Calculated properties

| formula | symmetry | case | method | remark | result |
|---|---|---|---|---|---|
| BaZrO3 | I4/mcm | -1.5% biaxial strain in the (001) plane | r²SCAN | doubtful | elastic strain energy 6.513 meV per atom; average of the two in-plane principal stresses (tension taken as positive) -4.735 GPa |
| TlPF4 | C2 | - | r²SCAN | - | CBM effective mass 1.26 m_e |
| YGd3O4F4 | Cm | - | PBEsol | - | arithmetic mean of the Voigt and Reuss shear moduli 63.46 GPa; aggregate Young's modulus Y (VRH) 165.2 GPa; maximum zone-centre phonon frequency ω_max of the modelled cell 547.8 cm-1; largest atomic spin magnetic moment 6.862 μ_B; enthalpy of mixing ΔH_mix from the R-3m end members GdOF and YOF 1.077 meV per atom; VRH Poisson's ratio 0.301 |
| GaIn2Zr | I4/mmm | at 0.5 GPa | r²SCAN | - | near-Fermi-level density of states (DOS, window half-width ≈ 0.2 eV) 0.276 states/eV per atom; Fermi-surface average of v_F 7.943 10⁵ m/s |